Computed values

| Formula | Symmetry | Case | Method | Remark | Result |
|---|---|---|---|---|---|
| β-Ga2O3 | C2/m | Pd on Ga's site, on the Ga site with 6 O neighbours at a mean 2.00 Å, net spin 1 μB at charge 0 and 2 μB at charge -1 | HISS | such values missed their lab check | lattice relaxation energy in charge state 0, starting from the relaxed structure of charge state -1 1.37 eV; Huang–Rhys factor in charge state 0, starting from the geometry of charge state -1 25; effective phonon energy at charge 0, 0/-1 configuration coordinate 50 meV; lattice relaxation energy in charge state -1, starting from the relaxed structure of charge state 0 1.47 eV; Huang–Rhys factor in charge state -1, starting from the geometry of charge state 0 30; effective phonon energy at charge -1, 0/-1 configuration coordinate 45 meV |
| β-Si3N4 | P63/m | interstitial Ta, net spin 2 μB at charge +3 and 3 μB at charge +2 | DFT-HSE06 | such values missed their lab check | lattice relaxation energy in charge state +3, starting from the relaxed structure of charge state +2 0.47 eV; Huang–Rhys factor in charge state +3, starting from the geometry of charge state +2 5.1; effective phonon energy at charge +3, +3/+2 configuration coordinate 74 meV; lattice relaxation energy in charge state +2, starting from the relaxed structure of charge state +3 0.47 eV; Huang–Rhys factor in charge state +2, starting from the geometry of charge state +3 5.1; effective phonon energy at charge +2, +3/+2 configuration coordinate 73 meV |